First-principles data

1. tetragonal ZrO2(001) with a TiSb2(101) overlayer: r²SCAN+rVV10 (remark: this method failed a lab check: work of separation) interface separation energy 0.906 J/m²
2. AlGaN2(110) [wurtzite (10-10)] with a Zn(0001) overlayer, lattice match 3: r²SCAN+rVV10 shortest interfacial contact distance 1.97 Å, interfacial dipole energy 0.0546 eV
3. RbCl(110) on InSb(110), lattice match 2: r²SCAN+rVV10 with HSE06 band edges E_v(film) - E_v(substrate) -3.93 eV, E_c(film) - E_c(substrate) 2.14 eV
4. PrCd(111)/AlN(0001)B, lattice match 3: r²SCAN+rVV10 with HSE06 band edges (remark: this method failed a lab check: a barrier's change between two metals on one substrate; 4f levels left out) Schottky barrier to the conduction band 2.14 eV, Schottky barrier to the valence band 3.50 eV
5. F-43m ZnSe(100) on Cmc21 BaZnF4(010): r²SCAN+rVV10 with HSE06 band edges E_v(film) - E_v(substrate) 4.21 eV, E_c(film) - E_c(substrate) -0.615 eV
6. Pt3Au deposited on a-SiO2: r²SCAN with HSE06 band edges (remark: a learned potential made the glass; doubtful) Schottky barrier to the valence band 4.12 eV
7. Sb2S3(100) with a Bi2S3(100) overlayer: r²SCAN+rVV10 interface separation energy 0.516 J/m², shortest interfacial contact distance 3.32 Å, interfacial dipole energy 0.0659 eV
8. cubic CuI(100) on Si(100): r²SCAN+rVV10 with HSE06 band edges E_v(film) - E_v(substrate) -0.180 eV, E_c(film) - E_c(substrate) 1.26 eV